Calculated properties

Within r²SCAN, Ti on Si's site next to a vacancy of N in beta-Si3N4 (P63/m) (on the N site with 3 Si neighbours at a mean 1.73 Å, net spin 0 μB at charge +1 and 1 μB at charge 0) (remark: such values missed their lab check) is found to have a Franck–Condon shift d_FC in charge state +1, from the geometry of charge state 0 of 0.74 eV, a Huang-Rhys parameter for charge state +1, from the relaxed geometry of charge state 0 of 14, an effective phonon energy ħΩ in charge state +1, along the +1/0 configuration coordinate of 45 meV, a Franck–Condon shift d_FC in charge state 0, from the geometry of charge state +1 of 0.76 eV, a Huang-Rhys parameter for charge state 0, from the relaxed geometry of charge state +1 of 13 and an effective phonon energy ħΩ in charge state 0, along the +1/0 configuration coordinate of 47 meV.

B at a substitutional site adjacent to an interstitial Cr atom in silicon (net spin 4 μB at charge +1 and 5 μB at charge 0) was studied in DD-r2SCAN (remark: such values missed their lab check), where its Franck–Condon shift d_FC in charge state +1, from the geometry of charge state 0 equals 0.03 eV, its Huang-Rhys parameter for charge state +1, from the relaxed geometry of charge state 0 equals 1.2, its effective phonon energy ħΩ in charge state +1, along the +1/0 configuration coordinate equals 24 meV, its Franck–Condon shift d_FC in charge state 0, from the geometry of charge state +1 equals 0.03 eV, its Huang-Rhys parameter for charge state 0, from the relaxed geometry of charge state +1 equals 1.2 and its effective phonon energy ħΩ in charge state 0, along the +1/0 configuration coordinate equals 24 meV.

Within DD-r2SCAN, an Au dopant on a Ga site in β-gallium oxide (#12) (on the Ga site with 6 O neighbours at a mean 2.00 Å, net spin 1 μB at charge -1 and 0 μB at charge -2) (remark: it has rearranged away from the named sites; such values missed their lab check) is found to have a Franck–Condon shift d_FC in charge state -1, from the geometry of charge state -2 of 1.78 eV and a Franck–Condon shift d_FC in charge state -2, from the geometry of charge state -1 of 1.98 eV.

Within HSE, C on O's site next to interstitial Cu in α-quartz SiO2 (P3221) (net spin 2 μB at charge +1 and 1 μB at charge 0) (remark: the spin is unsure; such values missed their lab check) is found to have a Franck–Condon shift d_FC in charge state +1, from the geometry of charge state 0 of 1.07 eV and a Franck–Condon shift d_FC in charge state 0, from the geometry of charge state +1 of 1.38 eV.

Within r²SCAN, a S dopant on a N site adjacent to an interstitial H atom in gallium nitride (net spin 1 μB at charge +1 and 0 μB at charge 0, in a metastable form at charge +1) (remark: one charge is never the lowest (negative U); the pair isn't bound at some charges; such values missed their lab check) is found to have a Franck–Condon shift d_FC in charge state +1, from the geometry of charge state 0 of 0.66 eV, a Huang-Rhys parameter for charge state +1, from the relaxed geometry of charge state 0 of 16, an effective phonon energy ħΩ in charge state +1, along the +1/0 configuration coordinate of 37 meV, a Franck–Condon shift d_FC in charge state 0, from the geometry of charge state +1 of 0.92 eV, a Huang-Rhys parameter for charge state 0, from the relaxed geometry of charge state +1 of 18 and an effective phonon energy ħΩ in charge state 0, along the +1/0 configuration coordinate of 48 meV.

A Cu dopant on a Ti site in anatase titanium dioxide (net spin 5 μB at charge +2 and 4 μB at charge +1) was studied in HISS (remark: the same atoms are lower as another defect; a lower electronic state was found; such values missed their lab check), where its Franck–Condon shift d_FC in charge state +2, from the geometry of charge state +1 equals 1.28 eV, its Huang-Rhys parameter for charge state +2, from the relaxed geometry of charge state +1 equals 30, its effective phonon energy ħΩ in charge state +2, along the +2/+1 configuration coordinate equals 37 meV, its Franck–Condon shift d_FC in charge state +1, from the geometry of charge state +2 equals 1.05 eV, its Huang-Rhys parameter for charge state +1, from the relaxed geometry of charge state +2 equals 24 and its effective phonon energy ħΩ in charge state +1, along the +2/+1 configuration coordinate equals 38 meV.

Within HISS, antisite C on the Si sublattice adjacent to a Mg dopant on a Si site in 4H-silicon carbide (#186) (on the quasi-cubic site of Si and the quasi-cubic site of Si, net spin 1 μB at charge -1 and 0 μB at charge -2) (remark: such values missed their lab check) is found to have a Franck–Condon shift d_FC in charge state -1, from the geometry of charge state -2 of 0.49 eV, a Huang-Rhys parameter for charge state -1, from the relaxed geometry of charge state -2 of 6.7, an effective phonon energy ħΩ in charge state -1, along the -1/-2 configuration coordinate of 68 meV, a Franck–Condon shift d_FC in charge state -2, from the geometry of charge state -1 of 0.53 eV, a Huang-Rhys parameter for charge state -2, from the relaxed geometry of charge state -1 of 6.6 and an effective phonon energy ħΩ in charge state -2, along the -1/-2 configuration coordinate of 74 meV.

A Mg dopant on a Hf site adjacent to an interstitial H atom in monoclinic hafnium oxide (net spin 1 μB at charge -2 and 0 μB at charge -3, in a metastable form at charge -2) was studied in r²SCAN (remark: one charge is never the lowest (negative U); the pair isn't bound at some charges; such values missed their lab check), where its Franck–Condon shift d_FC in charge state -2, from the geometry of charge state -3 equals 1.65 eV.

Al on Si's site in ZrSiO4 (I41/amd) (net spin 2 μB at charge +1 and 1 μB at charge 0) was studied in HISS (remark: the same atoms are lower as another defect; from an extrapolated curve; such values missed their lab check), where its Franck–Condon shift d_FC in charge state +1, from the geometry of charge state 0 equals 1.38 eV and its Huang-Rhys parameter for charge state +1, from the relaxed geometry of charge state 0 equals 33.

Ge at a substitutional site adjacent to Mg at a substitutional site in cubic carbon (#227) (net spin 1 μB at charge +1 and 0 μB at charge 0) was studied in HISS (remark: it has rearranged away from the named sites; such values missed their lab check), where its Franck–Condon shift d_FC in charge state +1, from the geometry of charge state 0 equals 0.22 eV, its Huang-Rhys parameter for charge state +1, from the relaxed geometry of charge state 0 equals 4.5, its effective phonon energy ħΩ in charge state +1, along the +1/0 configuration coordinate equals 49 meV, its Franck–Condon shift d_FC in charge state 0, from the geometry of charge state +1 equals 0.34 eV, its Huang-Rhys parameter for charge state 0, from the relaxed geometry of charge state +1 equals 5.9 and its effective phonon energy ħΩ in charge state 0, along the +1/0 configuration coordinate equals 58 meV.

A C dopant on a La site in hexagonal lanthanum oxide (#164) (net spin 1 μB at charge 0 and 0 μB at charge -1, in a metastable form at charge 0) was studied in DD-r2SCAN (remark: it has rearranged away from the named sites; one charge is never the lowest (negative U); such values missed their lab check), where its Franck–Condon shift d_FC in charge state 0, from the geometry of charge state -1 equals 1.98 eV and its Franck–Condon shift d_FC in charge state -1, from the geometry of charge state 0 equals 1.98 eV.

A Si dopant on an Y site in cubic yttrium oxide (#206) (on the Y site with 6 O neighbours at a mean 2.28 Å, net spin 0 μB at charge -1 and 1 μB at charge -2, in a metastable form at charge -2) was studied in HSE (remark: it has rearranged away from the named sites; from an extrapolated curve; such values missed their lab check), where its Franck–Condon shift d_FC in charge state -2, from the geometry of charge state -1 equals 1.14 eV and its Huang-Rhys parameter for charge state -2, from the relaxed geometry of charge state -1 equals 31.

A Mg dopant on an Al site adjacent to an interstitial H atom in α-alumina (#167) (net spin 1 μB at charge +1 and 0 μB at charge 0, in a metastable form at charge +1) was studied in DD-r2SCAN (remark: one charge is never the lowest (negative U); from an extrapolated curve; such values missed their lab check), where its Franck–Condon shift d_FC in charge state +1, from the geometry of charge state 0 equals 1.61 eV and its Huang-Rhys parameter for charge state +1, from the relaxed geometry of charge state 0 equals 26.

Within HISS, Ni on Ga's site in zinc-blende GaSb (F-43m) (net spin 2 μB at charge -1 and 1 μB at charge -2) (remark: such values missed their lab check) is found to have a Franck–Condon shift d_FC in charge state -1, from the geometry of charge state -2 of 0.13 eV, a Huang-Rhys parameter for charge state -1, from the relaxed geometry of charge state -2 of 11, an effective phonon energy ħΩ in charge state -1, along the -1/-2 configuration coordinate of 12 meV, a Franck–Condon shift d_FC in charge state -2, from the geometry of charge state -1 of 0.12 eV, a Huang-Rhys parameter for charge state -2, from the relaxed geometry of charge state -1 of 10 and an effective phonon energy ħΩ in charge state -2, along the -1/-2 configuration coordinate of 11 meV.

Ti on Si's site in Si2N2O (Cmc21) (net spin 2 μB at charge -2 and 1 μB at charge -3, in a metastable form at charge -2) was studied in HSE (remark: one charge is never the lowest (negative U); such values missed their lab check), where its Franck–Condon shift d_FC in charge state -2, from the geometry of charge state -3 equals 1.09 eV, its Huang-Rhys parameter for charge state -2, from the relaxed geometry of charge state -3 equals 19, its effective phonon energy ħΩ in charge state -2, along the -2/-3 configuration coordinate equals 50 meV, its Franck–Condon shift d_FC in charge state -3, from the geometry of charge state -2 equals 1.25 eV, its Huang-Rhys parameter for charge state -3, from the relaxed geometry of charge state -2 equals 19 and its effective phonon energy ħΩ in charge state -3, along the -2/-3 configuration coordinate equals 58 meV.

Within DD-r2SCAN, a C dopant on an O site in magnesium oxide (net spin 2 μB at charge +2 and 3 μB at charge +1) (remark: one charge is never the lowest (negative U); from an extrapolated curve; such values missed their lab check) is found to have a Franck–Condon shift d_FC in charge state +2, from the geometry of charge state +1 of 2.78 eV.